{"formula": "ZnNiGeO4", "sg": "Pnma", "xc": "HSE06", "calculated least direct gap [eV]": 3.82, "density [g/cm³]": 5.68, "energy above competing phases [meV/atom]": 91}
{"formula": "barium zinc nickel fluoride (Ba8ZnNi7F32)", "sg": "P1", "xc": "r2SCAN+U", "volume [Å³/atom]": 15}
{"formula": "Co2RuPb3", "sg": "Pmma", "xc": "r2SCAN", "density [g/cm³]": 11.39, "energy above competing phases [meV/atom]": 344, "cohesive energy [eV/atom]": 3.69, "states at Fermi level [per eV per atom]": 0.69}
{"formula": "zirconium titanium carbide (Zr4TiC5)", "sg": "R-3m", "xc": "r2SCAN", "energy of formation [eV/atom]": -1.0}
{"formula": "LiNi9O10", "sg": "P-1", "xc": "r2SCAN", "density [g/cm³]": 6.51, "energy above competing phases [meV/atom]": 11, "cohesive energy [eV/atom]": 4.83, "states at Fermi level [per eV per atom]": 0.30}
{"formula": "Ti4GeN3(10-10)", "sg": "P6_3/mmc", "xc": "RPBE", "adsorption energy of H by RPBE [eV]": 0.08, "adsorption energy of N by RPBE [eV]": -0.58, "adsorption energy of H less that of N by RPBE [eV]": 0.662}
{"formula": "MnFe4Ga", "sg": "P3m1", "xc": "r2SCAN", "energy of formation [eV/atom]": 0.0}
{"formula": "Zr2Te3", "sg": "R-3", "xc": "r2SCAN+rVV10", "shear modulus [GPa]": 38, "Young's modulus [GPa]": 93}
{"formula": "chalcopyrite CuGaSe2", "measured": "density = 5.56 g/cm³ (chalcopyrite), cohesive energy = 3.456 eV per atom (heat of atomization)", "xc": "r2SCAN+rVV10", "density [g/cm³]": 5.62, "energy above competing phases [meV/atom]": -39, "cohesive energy [eV/atom]": 3.70}
{"formula": "La3Si6N11(110)", "sg": "P4bm", "xc": "band alignment in G0W0 (on r2SCAN's bands)", "remark": "a learned potential puts a cut that couldn't be used 0.34 J/m² lower", "ionisation energy by G0W0 [eV]": 4.41, "electron affinity by G0W0 [eV]": -0.57}
{"formula": "BiMgO3", "sg": "R3", "xc": "HSE06", "least vertical distance from the electrons' band to the next, near its edge, in HSE06, up to 5 eV [eV]": 2.21}
{"formula": "cobalt gallium boride (Co10GaB3)", "sg": "Fm-3m", "case": "double counting: fixed, kelvin: 600", "xc": "r2SCAN+DMFT at 600 K with a fixed double counting, paramagnetic", "paramagnet's gap by DMFT [eV]": 0.0}
{"formula": "PrMg2Ni9", "sg": "R-3m", "case": "(10-14) surface", "xc": "r2SCAN", "surface energy [J/m2]": 1.9}
{"formula": "strontium magnesium antimonide (SrMg2Sb2)", "sg": "P-3m1", "xc": "r2SCAN+rVV10", "net moment [μB/atom]": 0.0}
{"formula": "ScPd2Sn2", "sg": "Pmmn", "xc": "r2SCAN", "energy of formation [eV/atom]": -0.7}
{"formula": "lithium thallium selenide (LiTlSe)", "sg": "P4/nmm", "xc": "HSE06 with spin-orbit coupling", "excess of the least direct gap over the band gap by HSE06 with spin-orbit coupling [eV]": 0.00, "narrowing of HSE06's band gap by spin-orbit coupling [eV]": 0.12}